DFT results

CH3CH2I(ads) → CH3CHI(ads) + H(ads) on Mo(110) at a C6H6 precoverage of 1.7 nm⁻², lateral cell area: 1.75 nm² by RPBE//rev-vdW-DF2 (remark: the clean surface's value is doubtful; only an estimate, as no saddle converged; a reactant or product has no intact minimum; the clean surface's cell may differ in width; further bonds break past the saddle) → ΔETS relative to the clean surface (gas-phase reference for both) 0.30 eV
H abstraction from H2O2* forming OOH* and H* on Rh(111) functionalized with 1.9 acac per nm², 1.57 nm² cell, acac: acetylacetonate by optB88-vdW//rev-vdW-DF2 (remark: the same calculation in rev-vdW-DF2 missed its lab check on clean surfaces' barriers; only an estimate, as no saddle converged; a reactant or product has no intact minimum; the clean surface's value is doubtful; the clean surface's cell may differ in width; further bonds break past the saddle) → ΔETS relative to the clean surface (gas-phase reference for both) -0.16 eV
reaction Ir(EtCp)(cod)* → Ir(cyclo[C(CHCH3)CHCHCHCH])(cod)* + H* on Ir(111) precovered with 5.6 CO per nm², 1.61 nm² cell, cod: 1,5-cyclooctadiene by RPBE//rev-vdW-DF2 (remark: the barrier may be too high, as the path starts above the reactants' lowest state; only an estimate, as no saddle converged) → ΔETS relative to the clean surface (gas-phase reference for both) 0.62 eV
reaction Ru(CH2CHCH2)2(cod)* → Ru(cyclo[CCH2CH2CHCHCH2CH2CH])(CH2CHCH2)2* + H* on Ru(0001) precovered with 1.9 CH2CHCH2 per nm², 1.59 nm² cell, cod: 1,5-cyclooctadiene by RPBE//rev-vdW-DF2 (remark: the barrier may be too high, as the path starts above the reactants' lowest state) → ΔETS relative to the clean surface (gas-phase reference for both) 1.41 eV
reaction Ni(acac)2* → Ni(CH3C(O)CHC(CH2)O)(acac)* + H* on Ni/Si-terminated NiSi(111) precovered with 5.2 Cl per nm², 1.54 nm² cell, acac: acetylacetonate by optB88-vdW//rev-vdW-DF2 (remark: the same calculation in rev-vdW-DF2 missed its lab check on clean surfaces' barriers; the layer rearranges into a higher form than its reference, and a lower one may exist; the search may have missed a lower arrangement of the layer; it binds differently on the clean surface) → ΔETS relative to the clean surface (gas-phase reference for both) 1.91 eV
AlH(CH3)2* → AlH(CH3)* + CH3* over Al3Sc(111) terminated by Al and Sc, Cl precoverage 8.6 nm⁻², lateral cell area: 1.16 nm² by RPBE//rev-vdW-DF2 (remark: it binds differently on the clean surface) → ΔETS relative to the clean surface (gas-phase reference for both) 1.75 eV